Calculated properties

Compound & Space group & Functional & Result \\
\hline
intermetallic Cs2Au & No. 139 & r2SCAN, for the best-conducting or the mean polarisation & threshold energy for interband transitions to give ε″ = 1 (most conductive or averaged polarisation) 0.44 eV \\
strontium lanthanum oxide Sr2LaO3 & No. 139 & r2SCAN+rVV10, for the best-conducting or the mean polarisation & threshold energy for interband transitions to give ε″ = 1 (most conductive or averaged polarisation) 2.52 eV; lowest plasmon resonance energy (max-conductivity or avg. polarization) 2.04 eV \\
bismuth scandium gallium oxide BiScGaO4 & No. 166 & r2SCAN, for the best-conducting or the mean polarisation & threshold energy for interband transitions to give ε″ = 1 (most conductive or averaged polarisation) 1.99 eV; lowest plasmon resonance energy (max-conductivity or avg. polarization) 1.70 eV \\
Na3Sc3Zr2O6N2 & R-3m & r2SCAN+rVV10, for the best-conducting or the mean polarisation & threshold energy for interband transitions to give ε″ = 1 (most conductive or averaged polarisation) 2.38 eV; lowest plasmon resonance energy (max-conductivity or avg. polarization) 1.86 eV \\
La2MgNS2 & No. 164 & r2SCAN+rVV10, for the best-conducting or the mean polarisation & threshold energy for interband transitions to give ε″ = 1 (most conductive or averaged polarisation) 0.89 eV \\
KLiZnSbP & No. 129 & r2SCAN, for the best-conducting or the mean polarisation & threshold energy for interband transitions to give ε″ = 1 (most conductive or averaged polarisation) 0.68 eV \\
Sb2O3F3 & R32 & r2SCAN, for the best-conducting or the mean polarisation & threshold energy for interband transitions to give ε″ = 1 (most conductive or averaged polarisation) 3.90 eV; lowest plasmon resonance energy (max-conductivity or avg. polarization) 2.14 eV \\
Ba2C6N & P-3m1 & r2SCAN, for the best-conducting or the mean polarisation & threshold energy for interband transitions to give ε″ = 1 (most conductive or averaged polarisation) 0.97 eV \\
NaCl-type InTe & - & r2SCAN+rVV10, for the best-conducting or the mean polarisation & threshold energy for interband transitions to give ε″ = 1 (most conductive or averaged polarisation) 1.74 eV; lowest plasmon resonance energy (max-conductivity or avg. polarization) 1.64 eV \\
silver aluminum oxide Ag2AlO2 & No. 164 & r2SCAN, for the best-conducting or the mean polarisation & threshold energy for interband transitions to give ε″ = 1 (most conductive or averaged polarisation) 0.70 eV \\
thallium mercury cadmium oxide Tl2HgCdO4 & No. 123 & r2SCAN, for the best-conducting or the mean polarisation & threshold energy for interband transitions to give ε″ = 1 (most conductive or averaged polarisation) 1.24 eV; lowest plasmon resonance energy (max-conductivity or avg. polarization) 2.09 eV \\
barium oxide Ba13O12 & No. 87 & r2SCAN, for the best-conducting or the mean polarisation & threshold energy for interband transitions to give ε″ = 1 (most conductive or averaged polarisation) 4.77 eV; lowest plasmon resonance energy (max-conductivity or avg. polarization) 1.37 eV \\
LiHf3N4 & Pm-3m & r2SCAN, for the best-conducting or the mean polarisation & threshold energy for interband transitions to give ε″ = 1 (most conductive or averaged polarisation) 2.62 eV; lowest plasmon resonance energy (max-conductivity or avg. polarization) 1.87 eV \\
yttrium aluminum carbide YAl2C2 & No. 164 & r2SCAN, for the best-conducting or the mean polarisation & threshold energy for interband transitions to give ε″ = 1 (most conductive or averaged polarisation) 1.12 eV; lowest plasmon resonance energy (max-conductivity or avg. polarization) 2.03 eV \\
barium vanadium molybdenum oxide Ba2VMoO6 & No. 225 & r2SCAN, for the best-conducting or the mean polarisation & threshold energy for interband transitions to give ε″ = 1 (most conductive or averaged polarisation) 0.45 eV \\
3R-TaS2 & - & r2SCAN, for the best-conducting or the mean polarisation & threshold energy for interband transitions to give ε″ = 1 (most conductive or averaged polarisation) 1.95 eV; lowest plasmon resonance energy (max-conductivity or avg. polarization) 1.17 eV \\